Computed values

FeVF6 (space group P21/c)
functional: DFT-r2SCAN
splitting of the conduction edge between the spins: 1.92 eV

Cs2FeIF6 (space group P4/m)
functional: r²SCAN+U
largest atomic moment: 4.05 μB
magnetisation: 0.00 T
lead of parallel spins over the best other order: -37 meV per magnetic atom

NaInS2 (sodium indium sulfide) (space group R-3m, rhombohedral)
functional: DFT-r2SCAN
density: 3.99 g/cm³

BaB2C2 (space group P4/mbm, tetragonal)
functional: DFT-r2SCAN
formation energy: -0.30 eV/atom

Na2H(OH) (space group Pnma, orthorhombic)
functional: DFT-PBE
volume: 13.8 Å³/atom

Li5Fe3Si2O10 (space group P-1, triclinic)
functional: r²SCAN+U
volume: 8.6 Å³/atom

Cs2Rb2Al5F19 (space group P4/mmm), compare: mixture
functional: DFT (LDA)
volume in LDA: 13.51 Å³ per atom
formation energy in LDA: -3.608 eV per atom

rhombohedral antimony(III) iodide (space group R-3, rhombohedral)
functional: DFT-HSE06
computed band gap: 2.58 eV
measured: band gap 2.2 eV

Ba4Cu3ZrO9 (barium copper zirconium oxide) (space group Pm-3n, cubic)
functional: DFT-r2SCAN
volume: 15.0 Å³/atom

Hf3Os3BeSi2 (space group P-62m), compare: mixture
functional: LDA against the same mixture
energy in LDA above the mixture of its competing phases: -50 meV per atom

KLi3S2 (potassium lithium sulfide) (space group P4/nmm, tetragonal)
functional: r²SCAN+rVV10
magnetic moment: 0.00 μB/atom

trisodium vanadate (space group Pmn21, orthorhombic), start: r²SCAN
functional: G0W0@r²SCAN
least direct gap by G0W0 from r2SCAN: 7.09 eV
excess of the least direct gap over the band gap by G0W0 from r2SCAN: 0.05 eV

Ta4Co4Si7 (space group I4/mmm)
functional: DFT-r2SCAN
volume: 12.7 Å³/atom

phosphoryl nitride (space group Pmn21, orthorhombic)
functional: DFT-r2SCAN
density: 3.52 g/cm³
energy above competing phases: 244 meV/atom
cohesive energy: 4.71 eV/atom

K-Cd-Bi compound K3Cd2Bi3 (space group Cmcm, orthorhombic)
functional: r²SCAN+rVV10
density: 5.89 g/cm³
energy above competing phases: 26 meV/atom
cohesive energy: 2.05 eV/atom
states at Fermi level: 0.046 per eV per atom

Na2ZnCl4 (space group I-42m)
functional: DFT-r2SCAN
magnetic moment: 0.00 μB/atom